the aqueous cleavage of the Si-O bond of SiF3-OSiH3 (a cluster model of SiO2) by H3PO4 (4 further explicit waters, etchant at 1 mol/L, associative path) was studied in r²SCAN-D4/SMD//B3LYP-D4 (remark: this method missed its lab check; the change with temperature is unreliable), where its lg(k/s⁻¹) per bond from Eyring theory at 80 °C and c(etchant) = 1 mol/L equals 5.6 and its lg(k/s⁻¹) per bond from Eyring theory at 160 °C and c(etchant) = 1 mol/L equals 4.9. A free-standing 0.64 nm thick (111) film of TaN (space group Fm-3m) (5 atomic layers, both faces Ta-terminated, 300 K, current along [1-21]) was studied in r2SCAN meta-GGA (remark: not checked against measurements), where its ballistic conductance per unit width at E − EF = -0.2 eV equals 4.88 G₀/nm, its ballistic conductance per unit width at E − EF = -0.1 eV equals 5.07 G₀/nm, its ballistic conductance per unit width at E − EF = +0.1 eV equals 7.07 G₀/nm and its ballistic conductance per unit width at E − EF = +0.2 eV equals 7.55 G₀/nm. a single Ir adatom at an A step (with a square microfacet) of Ag(111) was studied in transition-state theory on PBEsol with r²SCAN+rVV10's prefactor (remark: the same calculation in r2SCAN+rVV10 missed its lab check on barriers; the adatom is metastable, as it's lower once it enters or rearranges the surface; the prefactor is assumed, and may be tenfold off; only a scale, as the barrier is under 3 kT), where its push-out rate per path for descending the step at 25 °C equals 2.6e+11 s⁻¹, its push-out rate per path for descending the step at 100 °C equals 3.6e+11 s⁻¹, its push-out rate per path for descending the step at 250 °C equals 5.3e+11 s⁻¹ and its push-out rate per path for descending the step at 400 °C equals 6.5e+11 s⁻¹. Within r2SCAN meta-GGA, the N_i defect in TiRu (space group Pm-3m, No. 221) (energetically preferred site, N with 2 Ru and 4 Ti neighbors) (remark: rough, from a coarse k-mesh) is found to have an Ω_rel of 8.7 Å3. Within PBE0-D3(BJ)//ωB97X-D3(BJ), the gas-phase dissociative ionization e⁻ + Hf(NHtBu)(OMe)3 → Hf(NHtBu)(OMe)2⁺ (rearranged) + OCH3 + 2 e⁻ (remark: not checked against measurements) is found to have a thermodynamic threshold (T = 0 K) of 10.43 eV. Within LAK on r²SCAN geometries, an O atom (bonded to 2 In and 2 Zn; to 2 In and 1 Zn without the defect; 2.82 Å from the defect) at interstitial H (charge -1; as a hydroxyl; nearest metals Zn at 2.4 Å, Ga at 2.5 Å, Zn at 2.6 Å, Ga at 2.6 Å and In at 3.1 Å) in non-crystalline In–Ga–Zn oxide with [In]:[Ga]:[Zn] = 1:4:1 (remark: such values missed their lab check; a learned potential made the glass; metals trap two of the electrons, and in HSE06 such forms are almost never as stable as charge +1; includes a lasting rearrangement of the glass) is found to have a ¹⁷O quadrupole coupling C_Q (eQV_zz/h) of 3.28 MHz. the CH3* → CH2* + H* elementary reaction on Si-terminated PtSi ((011) facet, axes b < a < c) with an Si precoverage of 15.8 per nm² (1.58 nm² of surface per periodic cell) was studied in r²SCAN+rVV10//rev-vdW-DF2 (remark: the same calculation in rev-vdW-DF2 missed its lab check on clean surfaces' barriers; the surface itself rearranges; the layer rearranges into a lower form than its reference; an adsorbed state may be short-lived; the barrier may be too high, as the path starts above the reactants' lowest state; the search may have missed a lower arrangement of the layer), where its transition-state energy relative to the separately adsorbed products equals 2.24 eV. Within r²SCAN + T-matrix and Boltzmann transport, Br on As's site in zinc-blende InAs (space group F-43m) (charge +2, no free-carrier scattering, 1e20 defects/cm³, 300 K, relaxation-time approximation) (remark: this method missed its lab check on dopants that give free carriers; the defect's scattering is probably a little low; the host's gap nearly or wholly closes in this functional) is found to have a phonon frequency at 50% cumulative lattice thermal conductivity of 0.85 THz and a phonon mean free path (MFP) at which cumulative κ reaches 50% of the total of 390 nm. Within RPBE//r²SCAN+rVV10, partially Br-substituted Ge(100)-(2×1):H (one H per dimer atom, 0.8 H nm⁻² exchanged for Br) (simulation cell with a 1.28 nm² cross-section parallel to the surface) (remark: r2SCAN+rVV10 missed its lab check on level shifts) is found to have a ΔE_vac vs. the unmodified surface (referenced to the potential deep in the slab) of 0.28 eV. Within rev-vdW-DF2, an ordered monolayer of the amine C8H19N (R-NH2 → RNH2*, R = octyl) on unpassivated (0001) face of hexagonal La2O3 (4.99 molecules/nm², 2 per cell) (remark: this kind of calculation missed its lab check; such tilts were far too large) is found to have a mean θ_tilt (tail axis to surface normal) of 41 degrees. the reaction CH3CH* → CH2CH* + H* on Al/Ru-terminated RuAl(110) was studied in harmonic transition-state theory on rev-vdW-DF2 (remark: this method missed its lab check on barriers), where its log10 of the rate constant of the forward reaction in s⁻¹ at 200 °C equals 12.4, its log10 of the rate constant of the forward reaction in s⁻¹ at 300 °C equals 12.6, its log10 of the rate constant of the forward reaction in s⁻¹ at 400 °C equals 12.7 and its log10 of the reverse rate constant in s⁻¹ at 300 °C, per site at unit coverages equals 8.6. Within r²SCAN-D4//ωB97X-D3(BJ), the gas-phase dissociative ionization e⁻ + Co(CO)2(NO)(PMe3) → Co(CO)(NO)(PMe3)⁺ + CO + 2 e⁻ (remark: not checked against measurements) is found to have a thermodynamic threshold (T = 0 K) of 8.91 eV.